DFT results

[r²SCAN+rVV10] ZnV2O6 (201) deposited on hexagonal MoTe2 (0001): interface separation energy = 0.288 J m-2, smallest cross-interface atomic separation = 3.06 angstrom, potential step due to the interface dipole = 1.26 eV
[r²SCAN+rVV10] P63/mmc Ru(10-11) on Fm-3m SrO(100) (remark: this method failed a lab check: work of separation): interface separation energy = 1.06 J m-2
[r²SCAN+rVV10] Pbca ZnAs(100) on Fm-3m TmN(100): interface separation energy = 0.743 J m-2, smallest cross-interface atomic separation = 1.97 angstrom, potential step due to the interface dipole = 1.35 eV
[r²SCAN+rVV10] bilayer CrPS3 (remark: this method failed a lab check: work of separation): separation work = 0.265 J m-2
[r²SCAN+rVV10] P-3m1 HfS2(0001) on Immm Sr2PdO3(001): interface separation energy = 0.594 J m-2, smallest cross-interface atomic separation = 3.10 angstrom, potential step due to the interface dipole = 2.53 eV
[r²SCAN+rVV10] In (101) deposited on PdTe2 (0001): interface separation energy = 0.909 J m-2, smallest cross-interface atomic separation = 3.01 angstrom, work function difference (film minus the substrate) = -0.944 eV
[r²SCAN+rVV10] ZrGe2 (010) deposited on Pd (100): interface separation energy = 4.66 J m-2, smallest cross-interface atomic separation = 2.50 angstrom, work function difference (film minus the substrate) = -0.934 eV
[r²SCAN+rVV10] K2PtS2 (011) deposited on NaCl (100): interface separation energy = 0.250 J m-2, smallest cross-interface atomic separation = 3.18 angstrom, potential step due to the interface dipole = -0.0826 eV
[r²SCAN+rVV10] Ti4O5 (101) deposited on Mg3P2 (110) (remark: this method failed a lab check: work of separation): interface separation energy = 2.12 J m-2
[r²SCAN+rVV10] Pd(111) on Bi2O3(−101) (bismite structure) (remark: this method failed a lab check: a work of adhesion's change between two substrates): work of interfacial separation per unit area = 1.21 J m-2, adhesion energy W_ad (capped at twice the metal's surface energy) = 1.21 J m-2, wetting angle θ = 111 deg
[r²SCAN+rVV10] AgScO2 (0001) deposited on WS2 (0001): interface separation energy = 1.01 J m-2, smallest cross-interface atomic separation = 2.32 angstrom, potential step due to the interface dipole = -0.367 eV
[r²SCAN+rVV10] SrBi2Ta2O9 (100) deposited on tetragonal BaTiO3 (100): interface separation energy = 1.61 J m-2, smallest cross-interface atomic separation = 1.87 angstrom, potential step due to the interface dipole = 1.59 eV
[r²SCAN+rVV10] Pt (100) deposited on LaSF (001) (remark: this method failed a lab check: work of separation): interface separation energy = 2.31 J m-2
[r²SCAN+rVV10] Pd7Se4 (010) deposited on SrSiO3 (11-1) (remark: this method failed a lab check: work of separation): interface separation energy = 0.962 J m-2
[r²SCAN+rVV10] Mo5Si3 (100) deposited on MgI2 (0001) (remark: this method failed a lab check: work of separation): interface separation energy = 0.519 J m-2
[r²SCAN+rVV10] In (110) deposited on CoPt (001): interface separation energy = 2.90 J m-2, smallest cross-interface atomic separation = 2.68 angstrom, work function difference (film minus the substrate) = -1.15 eV